Task: estimate the Boltzmann equation in the hybrid HSE06 result for CdGaSbTe (R3m) (temperature: 300).
Answer: orientationally averaged κph at room temperature from the BTE with HSE06 force constants 8.01 W/(m·K), lattice thermal conductivity along the least conductive direction at room temperature (BTE, HSE06) 6.88 W/(m·K), ratio of κL along the most conductive direction to that along the least conductive at room temperature (Boltzmann transport, HSE06) 1.25, HSE06 mean relative line width of the phonon modes at room temperature from the Peierls-Boltzmann equation 0.98 % and κC/(κP + κC) at room temperature (phonon BTE, HSE06) 0.50 %

Task: estimate the Boltzmann equation in the hybrid HSE06 result for ZnAlSbTe (R3m) (temperature: 300).
Answer: orientationally averaged κph at room temperature from the BTE with HSE06 force constants 15.43 W/(m·K), lattice thermal conductivity along the least conductive direction at room temperature (BTE, HSE06) 14.28 W/(m·K), ratio of κL along the most conductive direction to that along the least conductive at room temperature (Boltzmann transport, HSE06) 1.12 and HSE06 mean relative line width of the phonon modes at room temperature from the Peierls-Boltzmann equation 0.63 %

Task: estimate the Boltzmann equation in the hybrid HSE06 result for NiAsO₃ (P3̄1m) (temperature: 300) (remark: without scattering by spins).
Answer: orientationally averaged κph at room temperature from the BTE with HSE06 force constants 17.80 W/(m·K), lattice thermal conductivity along the least conductive direction at room temperature (BTE, HSE06) 15.27 W/(m·K) and ratio of κL along the most conductive direction to that along the least conductive at room temperature (Boltzmann transport, HSE06) 1.25

Q: What does Boltzmann equation in the hybrid HSE06 give for Cu₆ZnFe₂Ge₃S₁₂ (I4̄) (temperature: 300) (remark: without scattering by spins)?
A: The orientationally averaged κph at room temperature from the BTE with HSE06 force constants is 5.80 W/(m·K), the lattice thermal conductivity along the least conductive direction at room temperature (BTE, HSE06) is 5.72 W/(m·K) and the ratio of κL along the most conductive direction to that along the least conductive at room temperature (Boltzmann transport, HSE06) is 1.04.

Task: estimate the Boltzmann equation in the hybrid HSE06 result for BaAl(BO3)F2 (P-62c) (temperature: 300).
Answer: orientationally averaged κph at room temperature from the BTE with HSE06 force constants 2.21 W/(m·K), lattice thermal conductivity along the least conductive direction at room temperature (BTE, HSE06) 1.73 W/(m·K), ratio of κL along the most conductive direction to that along the least conductive at room temperature (Boltzmann transport, HSE06) 1.41, HSE06 mean relative line width of the phonon modes at room temperature from the Peierls-Boltzmann equation 2.75 % and κC/(κP + κC) at room temperature (phonon BTE, HSE06) 10.13 %

Task: estimate the Boltzmann equation in the hybrid HSE06 result for ScAsS (Pnma) (temperature: 300) (remark: k-mesh untested).
Answer: orientationally averaged κph at room temperature from the BTE with HSE06 force constants 4.62 W/(m·K), lattice thermal conductivity along the least conductive direction at room temperature (BTE, HSE06) 2.09 W/(m·K) and ratio of κL along the most conductive direction to that along the least conductive at room temperature (Boltzmann transport, HSE06) 3.61

Q: What does Boltzmann equation in the hybrid HSE06 give for Cu2B2SeS3 (C2) (temperature: 300)?
A: The orientationally averaged κph at room temperature from the BTE with HSE06 force constants is 8.13 W/(m·K), the lattice thermal conductivity along the least conductive direction at room temperature (BTE, HSE06) is 7.03 W/(m·K), the ratio of κL along the most conductive direction to that along the least conductive at room temperature (Boltzmann transport, HSE06) is 1.26, the HSE06 mean relative line width of the phonon modes at room temperature from the Peierls-Boltzmann equation is 1.85 % and the κC/(κP + κC) at room temperature (phonon BTE, HSE06) is 2.07 %.

Task: estimate the Boltzmann equation in the hybrid HSE06+D3 result for 1T-hafnium(IV) selenide (P3̄m1) (temperature: 300).
Answer: orientationally averaged κph at room temperature from the BTE with HSE06 force constants 9.30 W/(m·K), lattice thermal conductivity along the least conductive direction at room temperature (BTE, HSE06) 3.20 W/(m·K), ratio of κL along the most conductive direction to that along the least conductive at room temperature (Boltzmann transport, HSE06) 3.86, HSE06 mean relative line width of the phonon modes at room temperature from the Peierls-Boltzmann equation 2.19 % and κC/(κP + κC) at room temperature (phonon BTE, HSE06) 0.75 %